crystal	space group	system	method	remark	result
aqueous half-reaction [Cu(C6H4O2)(H2O)2] + e⁻ ⇌ [Cu(C6H5O2)(OH)]⁻ + H2O	-	ligand, in any protonation state: catecholate	r²SCAN-D4/SMD//B3LYP-D4 with no outer waters and a literature proton hydration energy	the same calculation in ωB97M-V/SMD missed its lab check; the method's mean absolute error on like measurements is 0.26 V; a ligand is largely a radical, so the oxidation state is only formal	standard redox potential (vs. SHE) -0.04 V
monoclinic HfO₂(001) after amination, with 3.8 bridging NH₂ and 3.8 bridging OH per nm²	-	etch step *Hf + *OH + HF(g) + NH3(g) → *Hf-F + H2O(g) + NH3(g) (HF turning OH into H2O, with NH3 as the proton's relay), 1.06 nm² surface cell	HSE06-D3(BJ)//r²SCAN+rVV10	not checked against measurements; the surface is metastable, as it has a lower form	E_ads of both molecules together before reaction (negative if bound) -1.75 eV
bare Co(0001) surface	-	surface Co atom (bonded to 9 Co, and to Si and Cl of the adsorbate; 0.2 Å above the adsorbate-free surface's top heavy atom) beside reacted SiCl4 (split into Cl2Si (on Co) and 2 × Cl (on Co)), adsorption density 1.19 nm⁻²	r²SCAN on r²SCAN+rVV10 geometries	other products may be lower	ground-state q_Bader(Co) 0.01 e; net Bader charge of the core-ionized cobalt atom, core-hole charge included -0.07 e; Co local magnetic moment (spin part, ground state) 1.60 μB; Co local spin moment in the core-ionized state 0.35 μB
hydrogenation of hfac* by N₂H₄* to hfacH* and NH₂NH* on Ir(211)	-	Hhfac: hexafluoroacetylacetone (enol), hfac: hexafluoroacetylacetonate	harmonic transition-state theory on rev-vdW-DF2	this method missed its lab check on barriers	log10 of the site-normalized forward rate constant in s⁻¹ at unit coverages, 200 °C 7.5; log10 of the site-normalized forward rate constant in s⁻¹ at unit coverages, 300 °C 8.4; log10 of the site-normalized forward rate constant in s⁻¹ at unit coverages, 400 °C 9.0; base-10 logarithm of the per-site reverse rate constant in s⁻¹ at 300 °C and unit coverages 8.3
an isolated pair of neutral Si and Ag atoms	-	lowest electronic state found, relative to the separate atoms	scalar-relativistic PBE0	not checked against measurements	interaction potential at an internuclear distance of 0.5 Å 1226.3 eV; interaction potential at an internuclear distance of 0.6 Å 702.8 eV; interaction potential at an internuclear distance of 0.7 Å 430.0 eV; interaction potential at an internuclear distance of 0.8 Å 271.8 eV; interaction potential at an internuclear distance of 0.9 Å 166.7 eV; interaction potential at an internuclear distance of 1 Å 101.8 eV
a-In–Ga–Zn–O with cation ratio In:Ga:Zn = 4:2:3	-	In atom (bonded to 6 O at 2.09 to 2.31 Å), pristine, quenched model 2	LAK on r²SCAN geometries	such values missed their lab check, which had only other elements; a learned potential made the glass	¹¹⁵In NQCC (C_Q) -152 MHz
In-Zn-O in the amorphous phase (In:Zn at. ratio 1:2)	-	11 non-hydroxyl O atoms (those within 4 Å of the defect) at interstitial H (charge +1; as a hydroxyl; nearest metals Zn at 2.4 Å, Zn at 2.6 Å, Zn at 2.6 Å, In at 2.7 Å and Zn at 2.8 Å)	r2SCAN	not checked against measurements; a learned potential made the glass; without the cell's charged background, about 0.2 eV higher per unit of positive charge	initial-state ⟨E_B(defect) − E_B(no defect)⟩ for the O 1s level of the same atoms 0.12 eV
gaseous Fe(CO)4(NH3)	-	name: amminetetracarbonyliron	binary-encounter-Bethe (BEB) theory on Hartree-Fock orbitals with an ωB97M-V threshold	not checked against measurements; its ionization threshold is unsure; Hartree-Fock's electronic state may differ from DFT's	Maxwell-averaged electron ionisation rate coefficient ⟨σv⟩ at T_e = 2 eV 6.4e-16 m³/s; Maxwell-averaged electron ionisation rate coefficient ⟨σv⟩ at T_e = 3 eV 3.3e-15 m³/s; Maxwell-averaged electron ionisation rate coefficient ⟨σv⟩ at T_e = 5 eV 1.7e-14 m³/s; Maxwell-averaged electron ionisation rate coefficient ⟨σv⟩ at T_e = 10 eV 9.1e-14 m³/s
wz-AlN with a cation-site Sc concentration of 33.3%	-	(0001) layer biaxially strained by -1%, one quasi-random Al₃₂Sc₁₆N₄₈ structure, one polar domain	r2SCAN	not checked against measurements	effective d33 of a film clamped by its substrate, along the film normal 8.60 pm/V
Si(110), with one H on each top Si atom	-	etch step (*Si)(*SiH)2SiH + HF(g) + H2O(g) → (*Si)(*SiH)SiHF + *SiH2 + H2O(g) (HF breaking the Si-Si chain bond, with H2O as the proton's relay), 1.25 nm² cell	r²SCAN+rVV10	-	Si-F distance at the transition state (a bond that the reaction forms) 1.76 Å; O-H distance at the transition state (a bond that the reaction forms) 0.99 Å; Si-H distance at the transition state (a bond that the reaction forms) 1.79 Å; fluorine–hydrogen separation in the transition state for the bond that breaks 1.68 angstrom; oxygen–hydrogen separation in the transition state for the bond that breaks 1.41 angstrom; TS bond distance of the Si–Si bond cleaved in the reaction 2.53 angstrom
AlH₂F* → AlH₂* + F* on Al/Ni-terminated NiAl(110)	-	-	RPBE//rev-vdW-DF2	-	energy barrier for the surface reaction from the adsorbed initial state 0.73 eV; transition-state energy referenced to the vapor-phase reactant -0.68 eV
product-side complex on the gas-phase ligand-exchange pathway from BBr₃ + AlCl₃ to BBr₂Cl + AlBrCl₂	-	singlet spin state	r²SCAN-D4//ωB97X-D3(BJ)	not checked against measurements	enthalpy at 298 K with respect to the infinitely separated reactants -41.4 kJ mol⁻¹
P21/c phase of ZrO₂	-	+3% biaxial strain relative to the polar phase's (001) plane, lowest-energy orientation for this phase	RPA@r²SCAN on r²SCAN+rVV10 geometries	not checked against measurements	relative energy (polar Pca2_1 film = 0) -114.3 meV per formula unit
the reaction SiI2* → SiI* + I* on Si-terminated IrSi(011) (axes b < a < c)	-	-	harmonic transition-state theory on r²SCAN+rVV10//rev-vdW-DF2	the same calculation in rev-vdW-DF2 missed its lab check on barriers	log10 of the rate constant of the forward reaction in s⁻¹ at 200 °C 9.8; log10 of the rate constant of the forward reaction in s⁻¹ at 300 °C 10.3; log10 of the rate constant of the forward reaction in s⁻¹ at 400 °C 10.6; log10 γ at 300 °C, γ = reaction probability per gas-surface collision 0.0
α-Al₂O₃(0001) (hydroxylated, bridging OH: 15.3 nm⁻²)	-	band of the bend of OH bonded to two Al (mixed with the bend of CH bonded to two C and Hf; the 2nd highest in wavenumber of 4 such; 2 modes per cell) at the reacting site after the step O-H* + Hf(MeCp)2Me(OMe) → O-Hf(MeCp)2(OMe)* + CH4, cell area 1.4 nm²	r²SCAN+rVV10	the product may have lower forms	share of the assigned vibration in the band 62 %
α-quartz SiO2	P3221	C on O's site next to Mg on Si's site, charge 0, spin 1, about C1 symmetry, nucleus: O with 1 C at 1.35 Å, 1 Si at 1.69 Å and 1 Mg at 2.13 Å, 1.35 Å from the atom with the most spin	HSE06	the ground state is unsure	p-orbital spin population in the atom's PAW sphere 0.117 electrons